Cs<sub>3</sub>AuS<sub>2</sub> (R-3c, #167); r2SCAN+rVV10; Cs-site V<sub>zz</sub>: -5.62 ×10²¹ V/m²; EFG asymmetry parameter η at the Cs site: 0.85; size of the Cs NMR quadrupolar coupling C<sub>Q</sub>: 0.466 MHz; highest NQR transition frequency for Cs: 0.092 MHz; S-site V<sub>zz</sub>: 10.3 ×10²¹ V/m²; EFG asymmetry parameter η at the S site: 0.00
NaTlRuF<sub>6</sub> (P312, #149); r2SCAN; Na-site V<sub>zz</sub>: 0.63 ×10²¹ V/m²; EFG asymmetry parameter η at the Na site: 0.07; size of the Na NMR quadrupolar coupling C<sub>Q</sub>: 1.59 MHz; highest NQR transition frequency for Na: 0.797 MHz; Tl-site V<sub>zz</sub>: -5.18 ×10²¹ V/m²; EFG asymmetry parameter η at the Tl site: 0.00